DFT results

DFT-PBEsol gives a neutral Te-on-In antisite defect (site 1 of 3) in InGaTe2 (Pm) (24-atom cell) a mean outward displacement of first-shell atoms from the defect site of 0.061 Å and a displacement d_max of the most displaced host atom of 0.090 Å.
DFT-r2SCAN predicts that a neutral Ti vacancy defect (site 1 of 2) in HfZrTi4N6 (C2/m) (24-atom cell) has a mean outward displacement of first-shell atoms from the defect site of 0.090 Å and a displacement d_max of the most displaced host atom of 0.103 Å.
DFT-PBE predicts that a neutral Si vacancy defect (site 1 of 3) in HfTiZr2Si4O16 (C2) (24-atom cell) has a mean outward displacement of first-shell atoms from the defect site of 0.217 Å and a displacement d_max of the most displaced host atom of 0.273 Å.
r2SCAN+rVV10 predicts that a neutral Cr vacancy defect in chromium(VI) oxide (Ama2) (32-atom cell) has a mean outward displacement of first-shell atoms from the defect site of -0.292 Å and a displacement d_max of the most displaced host atom of 1.019 Å.
DFT-PBE gives a neutral Sb vacancy defect in Al3AsSb2 (Cm) (under -1% of biaxial strain in the (001) plane, 30-atom cell) a mean outward displacement of first-shell atoms from the defect site of -0.319 Å and a displacement d_max of the most displaced host atom of 0.706 Å.
r2SCAN+rVV10 predicts that a neutral Sb vacancy defect (site 2 of 2) in trigonal GST-147 (36-atom cell) has a mean outward displacement of first-shell atoms from the defect site of 0.027 Å and a displacement d_max of the most displaced host atom of 0.238 Å.
DFT-PBEsol gives a neutral Ge vacancy defect (site 2 of 3) in Si2CGe (Cm) (24-atom cell) a mean outward displacement of first-shell atoms from the defect site of -0.220 Å and a displacement d_max of the most displaced host atom of 0.492 Å.
DFT-PBE gives a neutral Si vacancy defect (site 4 of 8) in HfTi2TaSi8 (Pm) (24-atom cell) a mean outward displacement of first-shell atoms from the defect site of -0.027 Å and a displacement d_max of the most displaced host atom of 0.145 Å.
DFT-PBEsol predicts that a neutral Ni-on-S antisite defect in pyrite-type nickel disulfide (Pa-3) (24-atom cell) has a mean outward displacement of first-shell atoms from the defect site of 0.059 Å and a displacement d_max of the most displaced host atom of 0.175 Å.
DFT-PBEsol predicts that a neutral Al-on-Ga antisite in AlGaF6 (P4/mmm) (32-atom cell) has a mean outward displacement of first-shell atoms from the defect site of -0.060 Å and a displacement d_max of the most displaced host atom of 0.063 Å.
DFT-PBEsol predicts that a neutral Si vacancy in Hf2Si2PI (P4mm) (24-atom cell) has a mean outward displacement of first-shell atoms from the defect site of -0.009 Å and a displacement d_max of the most displaced host atom of 0.075 Å.
DFT-PBE predicts that a neutral Nb vacancy defect (site 1 of 2) in Hf5Nb3N8 (P2/m) (32-atom cell) has a mean outward displacement of first-shell atoms from the defect site of 0.018 Å and a displacement d_max of the most displaced host atom of 0.095 Å.